1. Ti6VSb2 (space group P-62m): rev-vdW-DF2 mean density of states in a window of roughly ±0.4 eV centred on EF 1.070 states/eV per atom
2. Ba6Zn6Ge3Sn2Si (space group P-62m): DFT (r2SCAN) mean density of states in a window of roughly ±0.4 eV centred on EF 0.295 states/eV per atom, ΔE_mix vs. P-6m2 Ba2Zn2GeSn and P-6m2 Ba2Zn2GeSi -3.768 meV/atom
3. Mg7Zn (space group P3m1), neutral Mg-on-Zn antisite, 72-atom cell: LAK mean density of states in a window of roughly ±0.4 eV centred on EF 0.306 states/eV per atom
4. Hf3ZrS4Te4 (space group Pm): DFT (LDA) mean density of states in a window of roughly ±0.4 eV centred on EF 0.208 states/eV per atom
5. Pd5Cu7 (space group C2/m), Pt substituting for Pd (next to 10 Cu and 2 Pd), 20% Pt: DFT (r2SCAN) mean density of states in a window of roughly ±0.4 eV centred on EF 0.498 states/eV per atom
6. HfRuGa5 (space group P4/mmm), neutral C interstitial defect, 28-atom cell: DFT (r2SCAN) mean density of states in a window of roughly ±0.4 eV centred on EF 0.331 states/eV per atom
7. HfMo3Se2Te6 (space group P3m1): optB86b-vdW mean density of states in a window of roughly ±0.4 eV centred on EF 0.274 states/eV per atom
8. Ag2ClF2 (space group Fddd), Te replacing Cl, 1 in 6: r2SCAN+SOC mean density of states in a window of roughly ±0.4 eV centred on EF 0.483 states/eV per atom
9. Ta2W2S7Te (space group P3m1), P replacing S (site 5 of 7), 1 in 21: r2SCAN+D3(BJ) mean density of states in a window of roughly ±0.4 eV centred on EF 0.339 states/eV per atom
10. TaMo3Se6Te2 (space group P-6m2), In replacing Mo (site 2 of 2), 11.1% In: HISS mean density of states in a window of roughly ±0.4 eV centred on EF 0.293 states/eV per atom
11. Hf2AuN (space group P6_3/mmc), In replacing Au, 1 in 8: DFT (PBEsol) mean density of states in a window of roughly ±0.4 eV centred on EF 0.424 states/eV per atom
12. Cu6ZnO8 (space group I4/mmm), Se replacing O, 1 in 16: DFT (r2SCAN) mean density of states in a window of roughly ±0.4 eV centred on EF 0.428 states/eV per atom
13. Ti4GaC3 MAX phase, N replacing C (site 2 of 2), 16.7% N: AM05 mean density of states in a window of roughly ±0.4 eV centred on EF 0.322 states/eV per atom
14. Nb2WMoSe8 (space group P3m1): vdW-DF-cx mean density of states in a window of roughly ±0.4 eV centred on EF 0.401 states/eV per atom
15. Hf3WAl8 (space group R3m), Pb replacing Al (site 2 of 4), 1 in 32: DFT (r2SCAN) mean density of states in a window of roughly ±0.4 eV centred on EF 0.474 states/eV per atom
16. MnFe2Pt2Ni5 (space group C2/m), neutral missing Pt atom, 30-atom cell: DFT (r2SCAN) mean density of states in a window of roughly ±0.4 eV centred on EF 0.571 states/eV per atom, spin polarization ratio near the Fermi energy -46.90 %, M_tot per cell 43.26 μB, maximum atom-resolved spin moment 3.748 μB
17. SrPtPd2As (space group C2/m), Mg substituting for Sr, 1 in 6: HISS mean density of states in a window of roughly ±0.4 eV centred on EF 0.339 states/eV per atom
18. Ta3Ni (space group Pm-3n), neutral missing Ni atom, 32-atom cell: hybrid DFT (HSE06) mean density of states in a window of roughly ±0.4 eV centred on EF 0.749 states/eV per atom
19. D019 Fe3Ga, Ni replacing Ga, 1 in 6: DFT (r2SCAN) mean density of states in a window of roughly ±0.4 eV centred on EF 0.714 states/eV per atom, spin polarization ratio near the Fermi energy -54.99 %, M_tot per cell 47.1 μB, maximum atom-resolved spin moment 2.782 μB
20. Zr4N3O (space group Cmmm): hybrid DFT (HSE06) mean density of states in a window of roughly ±0.4 eV centred on EF 0.294 states/eV per atom, shear modulus (VRH average) 136.3 GPa, VRH Young's modulus 345.1 GPa, highest Γ-point phonon frequency of the simulation cell 634.9 cm-1, νH 0.266, longitudinal sound velocity vl (polycrystalline) 7.616 km s⁻¹
21. Mo3VSe4Te4 (space group P1), neutral missing Te atom (site 3 of 4), 24-atom cell: DFT (r2SCAN) mean density of states in a window of roughly ±0.4 eV centred on EF 0.328 states/eV per atom, spin polarization ratio near the Fermi energy -14.70 %, M_tot per cell 1.475 μB, maximum atom-resolved spin moment 0.970 μB
22. Ni3Au3Te8 (space group R-3m), As replacing Au (4-fold site), 1 in 6: DFT (r2SCAN) mean density of states in a window of roughly ±0.4 eV centred on EF 0.603 states/eV per atom
23. Ca2IrPt3Si4 (space group P-4m2): DFT (r2SCAN) mean density of states in a window of roughly ±0.4 eV centred on EF 0.335 states/eV per atom
24. 1T-tantalum(IV) sulfide: DFT (LDA) mean density of states in a window of roughly ±0.4 eV centred on EF 0.471 states/eV per atom
25. La7In (space group Fm-3m): hybrid DFT (HSE06) mean density of states in a window of roughly ±0.4 eV centred on EF 1.194 states/eV per atom
26. MoRh6Sn (space group P4/mmm), Bi replacing Sn, 1 in 4: DFT (r2SCAN) mean density of states in a window of roughly ±0.4 eV centred on EF 0.657 states/eV per atom
27. Ti3Rh2In3 (space group P-62m), neutral In-on-Ti antisite, 24-atom cell: r2SCAN+SOC mean density of states in a window of roughly ±0.4 eV centred on EF 0.578 states/eV per atom
28. Hf2AlGe4 (space group P-4m2): DFT (LDA) mean density of states in a window of roughly ±0.4 eV centred on EF 0.273 states/eV per atom
29. CrNi7 (space group P-6m2): hybrid DFT (HSE06) (remark: doubtful: the cell isn't fully relaxed) mean density of states in a window of roughly ±0.4 eV centred on EF 0.331 states/eV per atom, spin polarization ratio near the Fermi energy -21.45 %, maximum atom-resolved spin moment 3.699 μB
30. Y2Co2In (space group P4/mbm): DFT (PBEsol) mean density of states in a window of roughly ±0.4 eV centred on EF 0.988 states/eV per atom, spin polarization ratio near the Fermi energy -18.41 %, shear modulus (VRH average) 40.91 GPa, VRH Young's modulus 106.9 GPa, elastic modulus C11 137.7 GPa, elastic modulus C12 68.75 GPa
31. La3Au2Ag3 (space group P31m), Li substituting for Au, 1 in 6: DFT (PBEsol) mean density of states in a window of roughly ±0.4 eV centred on EF 0.784 states/eV per atom
32. Co4Al (space group C2/m): DFT (r2SCAN) mean density of states in a window of roughly ±0.4 eV centred on EF 0.611 states/eV per atom, spin polarization ratio near the Fermi energy -50.12 %, maximum atom-resolved spin moment 1.992 μB